Simulation summary

gas-phase dissociative ionization e⁻ + Mo(NtBu)(NMe2) → Mo(NtBu) + NMe2⁺ + 2 e⁻ / r²SCAN-D4//ωB97X-D3(BJ) (remark: not checked against measurements; a ground state's spin is unsure; the ion is taken intact, though it has a lower isomer) / thermochemical threshold E_th(0 K) 12.42 eV
the gas-phase dissociative ionization e⁻ + MoCp(allyl)(CO)2 → MoCp(allyl)(CO) + CO⁺ + 2 e⁻ / B2GP-PLYP-D3(BJ)//ωB97X-D3(BJ) (remark: not checked against measurements; a ground state's spin is unsure) / thermochemical threshold E_th(0 K) 16.30 eV
dipolar dissociation (DD) channel e⁻ + Si(NH2)3 → [NH2]⁻ + [Si(NH2)2]⁺ + e⁻ (gas phase) / PBE0-D3(BJ)//ωB97X-D3(BJ) (remark: not checked against measurements) / thermochemical threshold E_th(0 K) 10.02 eV
dissociative ionization of gas-phase ZrCl2Br by electron impact to give ZrClBr⁺ + Cl + 2e⁻ / r²SCAN-D4//ωB97X-D3(BJ) (remark: not checked against measurements) / thermochemical threshold E_th(0 K) 12.42 eV
gas-phase dissociative electron attachment e⁻ + ScCl2(OMe) → ScCl(OMe)⁻ + Cl / B2GP-PLYP-D3(BJ)//ωB97X-D3(BJ) (remark: not checked against measurements) / thermochemical threshold E_th(0 K) 4.29 eV
gas-phase dissociative ionization e⁻ + RuCpH → RuH⁺ + Cp + 2 e⁻ / CCSD(T)//ωB97X-D3(BJ) (remark: not checked against measurements; a large triples correction; a ground state's spin is unsure) / thermochemical threshold E_th(0 K) 12.23 eV
the gas-phase dissociative ionization e⁻ + W(O)H2 → WH2⁺ (rearranged) + O + 2 e⁻ / B2GP-PLYP-D3(BJ)//ωB97X-D3(BJ) (remark: not checked against measurements) / thermochemical threshold E_th(0 K) 16.09 eV
electron-impact ion-pair formation from gas-phase CCl2Br2 giving CClBr2⁺ and Cl⁻ / PBE0-D3(BJ)//ωB97X-D3(BJ) (remark: not checked against measurements) / thermochemical threshold E_th(0 K) 7.17 eV
gas-phase dissociative electron attachment e⁻ + HfI(NMe2)3 → Hf(NMe2)3 + I⁻ / r²SCAN-D4//ωB97X-D3(BJ) (remark: not checked against measurements) / thermochemical threshold E_th(0 K) 1.23 eV
electron-impact ion-pair formation from gas-phase BCl2(NH2) giving BCl(NH2)⁺ and Cl⁻ / PBE0-D3(BJ)//ωB97X-D3(BJ) (remark: not checked against measurements) / thermochemical threshold E_th(0 K) 8.51 eV
the gas-phase dissociative ionization e⁻ + GaMe(OiPr) → Ga(OiPr)⁺ + CH3 + 2 e⁻ / CCSD(T)//ωB97X-D3(BJ) (remark: not checked against measurements) / thermochemical threshold E_th(0 K) 9.82 eV
O atom elimination from NCO upon gas-phase electron capture to leave the CN⁻ anion, parent molecule: the neutral radical of the isocyanato ligand / r²SCAN-D4//ωB97X-D3(BJ) (remark: not checked against measurements) / thermochemical threshold E_th(0 K) 2.44 eV
loss of a neutral W atom on electron ionization of gaseous W(C6H6) to leave C6H6⁺ and 2 free electrons / ωB97M-V//ωB97X-D3(BJ) (remark: not checked against measurements; a ground state's spin is unsure) / thermochemical threshold E_th(0 K) 11.03 eV
gas-phase dissociative ionization e⁻ + SiCl(OMe) → Si(OMe) + Cl⁺ + 2 e⁻ / ωB97M-V//ωB97X-D3(BJ) (remark: not checked against measurements) / thermochemical threshold E_th(0 K) 17.74 eV
gas-phase DEA pathway of AlCl2(NSi2H6) with AlCl2⁻ as the ionic fragment and NSi2H6 as the neutral fragment / ωB97M-V//ωB97X-D3(BJ) (remark: not checked against measurements) / thermochemical threshold E_th(0 K) 2.42 eV
electron-impact ion-pair formation from gas-phase ReOCl3 giving ReCl3⁺ and O⁻ / PBE0-D3(BJ)//ωB97X-D3(BJ) (remark: not checked against measurements) / thermochemical threshold E_th(0 K) 13.00 eV
gas-phase ion-pair formation e⁻ + Ir(hfac)(C2H4) → Ir(hfac)⁻ + C2H4⁺ + e⁻, hfac: hexafluoroacetylacetonato / PBE0-D3(BJ)//ωB97X-D3(BJ) (remark: not checked against measurements) / thermochemical threshold E_th(0 K) 11.00 eV
the gas-phase dissociative ionization e⁻ + MoH2F2 → MoH2F⁺ (rearranged) + F + 2 e⁻ / CCSD(T)//ωB97X-D3(BJ) (remark: not checked against measurements; a ground state's spin is unsure) / thermochemical threshold E_th(0 K) 13.52 eV
Bi–S bond scission on electron attachment to gas-phase BiS giving Bi⁻ and neutral S / CCSD(T)//ωB97X-D3(BJ) (remark: not checked against measurements) / thermochemical threshold E_th(0 K) 2.13 eV
gas-phase dissociative electron attachment e⁻ + BH(OiPr) → BH⁻ + OiPr / ωB97M-V//ωB97X-D3(BJ) (remark: not checked against measurements) / thermochemical threshold E_th(0 K) 4.95 eV
gas-phase ion-pair formation e⁻ + SiCl3(dmae) → SiCl3⁻ + dmae⁺ (rearranged) + e⁻, dmae: 2-dimethylaminoethoxo / r²SCAN-D4//ωB97X-D3(BJ) (remark: not checked against measurements) / thermochemical threshold E_th(0 K) 7.05 eV
process SiF2(OH)(g) + e⁻ → SiF(OH)(g) + F⁺(g) + 2e⁻ / PBE0-D3(BJ)//ωB97X-D3(BJ) (remark: not checked against measurements) / thermochemical threshold E_th(0 K) 21.95 eV
process BiCl3(g) + e⁻ → BiCl2(g) + Cl⁺(g) + 2e⁻ / CCSD(T)//ωB97X-D3(BJ) (remark: not checked against measurements) / thermochemical threshold E_th(0 K) 15.94 eV
the gas-phase ion-pair formation e⁻ + W(NO) → W⁺ + NO⁻ + e⁻ / r²SCAN-D4//ωB97X-D3(BJ) (remark: not checked against measurements; a ground state's spin is unsure) / thermochemical threshold E_th(0 K) 10.98 eV